According to MACE-MPA-0 (machine-learned potential), a neutral In-on-P antisite in AlIn3P4 (P-43m) (32-atom cell, from the pure elements) has an E_f of 2.07 eV.
At the PW91 level, the (0001) face of Mo3Sn (P63/mmc) (7.0 Å thick film) shows a workfunction of 4.71 eV.
According to PET-OMat-S+D3(BJ) (machine-learned potential), Ga4TeSe3 (P3m1) has a V/N of 25.8 A^3/atom.
According to r2SCAN+rVV10, orthorhombic PdGe has a N(E) within ~0.4 eV of EF of 0.274 states/eV per atom.
At the rev-vdW-DF2 level, a neutral Al-site vacancy (V_Al) in NiAl (R-3m) (+1.6% biaxial strain in the (0001) plane (cubic {111}), 32-atom supercell) shows a N(E) within ~0.4 eV of EF of 0.554 states/eV per atom.
At the r2SCAN meta-GGA level, the (11-20) face of PbMgSe2 (R-3m) (4.1 Å thick film) shows an ionization potential of 5.49 eV.
According to LAK, a nanosheet of ordered InTe0.25Se0.5S0.25 (Pm) (2-layer-thick film) (remark: doubtful) has an electron affinity of 4.37 eV.
According to DFT-LDA, Ga substituting for Si (next to 4 Si) in Si3Ge (P-4m2) (1 in 24) has a theoretical widest DOS gap near the Fermi level EF of 0.210 eV and a theoretical energy gap between occupied and unoccupied states of 0.000 eV.
According to HSE03, a neutral Al-site vacancy (V_Al) (next to 1 Al and 3 S) in a sheet of ordered AlSe0.5S0.5 (36 atoms/cell) has a theoretical widest DOS gap near the Fermi level EF of 1.864 eV, a theoretical energy gap between occupied and unoccupied states of 0.272 eV, a net magnetic moment of the simulation cell (spin only) of 1 μ_B and a maximum atom-resolved spin moment of 0.081 μ_B.
At the r2SCAN meta-GGA level, a neutral Hf vacancy in rutile HfO2 (P42/mnm) (24-atom cell) shows a net magnetic moment of the simulation cell (spin only) of 4.001 μ_B and a maximum atom-resolved spin moment of 0.674 μ_B.
At the PBE+D3(BJ) level, a nanosheet of ordered BiSbSe1.5Te1.5 (C2/m) (1-layer) shows an electron affinity of 4.53 eV.
According to DFT (PBEsol), a substitutional Pd impurity at the Pt site (Pd_Pt) in fluorite-type PtIn2 (on 1 of 8 sublattice sites) has a N(E) within ~0.4 eV of EF of 0.410 states/eV per atom.
At the DFT (PBEsol) level, O substituting for C (next to 6 Mo) in WMo3C4 (P-6m2) (1 in 12) shows a substitution energy E_sub of -2.29 eV.
At the r2SCAN+rVV10 level, the (11-20) surface of rhombohedral Bi (R-3m) (11.4 Å film) (remark: doubtful) shows a N(E) within ~0.2 eV of EF of 0.086 states/eV per atom.
According to vdW-DF-C09, Pt3SSe5 (P3m1) has a N(E) within ~0.4 eV of EF of 0.241 states/eV per atom.
According to HSE06 hybrid DFT, a neutral O vacancy in Ba2BiSbO4Cl2 (Amm2) (30-atom cell) has a theoretical widest DOS gap near the Fermi level EF of 2.402 eV and a theoretical energy gap between occupied and unoccupied states of 2.402 eV.
At the r2SCAN meta-GGA level, a neutral P vacancy in rock-salt ScP (Fm-3m) (32-atom cell) shows a N(E) within ~0.4 eV of EF of 0.215 states/eV per atom.
At the DFT (PBE) level, the (010) surface of TaW (Cmmm) (13.9 Å film) shows a workfunction of 4.76 eV.
According to r2SCAN meta-GGA, In4Ga4As7P (Pm) has a mean bond length at the As site for 4-fold coordination of 2.552 Å and a mean bond length at the P site for 4-fold coordination of 2.461 Å.
At the DFT (PBEsol) level, a neutral Ti antisite on the Zn site (Ti_Zn) in CsCl-type TiZn (32 atoms/cell) (remark: doubtful: the moment doesn't fit the electron count, so bands are partly filled on this k-mesh) shows a net magnetic moment of the simulation cell (spin only) of 1.335 μ_B and a maximum atom-resolved spin moment of 0.544 μ_B.
According to revPBE+D3(BJ), a sheet of BiSbTe3 (P2/m) (1 layer) has an electron affinity of 4.18 eV.
At the DFT (PBEsol) level, ordered In0.5Ga0.5As0.875Sb0.125 (Amm2) shows a cell parameter a of 4.200 Å, a unit-cell parameter b of 8.387 Å and a c-axis lattice parameter of 23.77 Å.
According to DFT (PBE), a neutral C-site vacancy (V_C) in ordered Sn0.25Si0.75C (P-43m) (32 atoms/cell) has a mean radial shift ⟨Δr⟩ of the defect's first neighbours (negative if inward) of -0.025 Å and a displacement d_max of the most displaced host atom of 0.507 Å.
At the SevenNet-l3i5 (machine-learned potential) level, the (001) surface of MgTaNbO6 (P-421m) (9.2 Å film) shows a surface formation energy of 1.75 J/m2.